Simulation summary

MACE-MPA-0 (machine-learned potential) run on Al5BN3P3 (No. 8) finished: ΔHf = -0.60 eV/atom
DFT-PBE run on ordered Mg0.5Zn0.5HfO3 (No. 146) (remark: doubtful: it includes the strain energy of another functional's geometry) finished: ΔHf = -2.81 eV/atom
DFT-PBE run on Mg2CdZnSe4 (C2/m) finished: ΔHf = -0.80 eV/atom
DFT (LDA) run on Na2As2SnS6 (No. 147) (remark: doubtful: it includes the strain energy of another functional's geometry) finished: ΔHf = -0.63 eV/atom
WC run on ordered PbZr0.5Ti0.5O3 (No. 99) (remark: doubtful: it includes the strain energy of another functional's geometry) finished: ΔHf = -2.44 eV/atom
DFT-PBEsol run on In3Au3Sb2 (No. 25) (remark: doubtful: it includes the strain energy of another functional's geometry) finished: ΔHf = -0.03 eV/atom
DFT (LDA) run on NbScAs2 (No. 187) finished: ΔHf = -1.01 eV/atom
MACE-MPA-0 (machine-learned potential) run on AuNi2Ge (No. 225) finished: ΔHf = -0.05 eV/atom
PBE+U run on MnTlSrO3 (No. 64) finished: ΔHf = -2.00 eV/atom
DFT (LDA) run on monoclinic HfO2 (No. 14) (remark: doubtful: it includes the strain energy of another functional's geometry) finished: ΔHf = -3.98 eV/atom [experiment: formation enthalpy = -1144.7 kJ/mol (monoclinic, 298 K)]
DFT (LDA) run on SnPbO2 (No. 99) finished: ΔHf = -1.44 eV/atom
r2SCAN+rVV10 run on AlYAs2 (No. 123) finished: ΔHf = -0.87 eV/atom
DFT-r2SCAN run on ZrHf2O6 (No. 164) finished: ΔHf = -3.81 eV/atom
rVV10 run on Pt2Si3 (No. 194) (remark: doubtful: it includes the strain energy of another functional's geometry) finished: ΔHf = -0.39 eV/atom
r2SCAN+rVV10 run on ZnCdPbO3 (P4mm) finished: ΔHf = -1.11 eV/atom
MACE-MPA-0 (machine-learned potential) run on ordered Mg0.5Zn0.5O (No. 156) finished: ΔHf = -2.17 eV/atom